tetragonal Pd4Bi3(101) surface (I4/mmm, #139), 3.5 Å slab / DFT-r2SCAN (remark: doubtful) / WF 4.51 eV
orthorhombic ordered Hf0.5Zr0.5TiAs (Cmcm, #63) / DFT-r2SCAN / N(E) within ~0.4 eV of EF 0.533 states/eV per atom / VRH shear modulus G 76.57 GPa / E_Hill 195.9 GPa / energy of mixing ΔE_mix (reference states: ZrTiAs and HfTiAs, both in space group I4/mmm) 0.951 meV atom⁻¹ / Poisson's ratio (Hill) 0.280 / longitudinal wave velocity of the polycrystalline aggregate 5.535 km s⁻¹
orthorhombic TaW3S2Se6 (Pmm2, #25), Cl substitutional on Se (site 1 of 3), on 1 of 12 sublattice sites / DFT-r2SCAN / N(E) within ~0.4 eV of EF 0.258 states/eV per atom
hexagonal Y3AuAl3Ge2 (P-62m, #189) / DFT-PBEsol / volume 19.8 Å³ per atom
orthorhombic Zr3InN (Cmcm, #63), P substitutional on N, on 1 of 6 sublattice sites / DFT-PBEsol / energy of substitution 1.58 eV
tetragonal Au8Ag(110) surface (I4/mmm, #139), 18.3 Å slab / MS0 (remark: doubtful: it includes the strain energy of another functional's geometry) / surface energy 1.06 J/m2
zinc blende BP (F-43m, #216), Cd substitutional on B, on 1 of 27 sublattice sites / DFT-PBEsol (remark: doubtful) / M_tot per cell 0.403 Bohr magnetons / largest local magnetic moment (spin contribution) 0.018 Bohr magnetons
tetragonal ZrHf2Ta2Co (I-4m2, #119) / GAM / net spin moment 0.11 μB per atom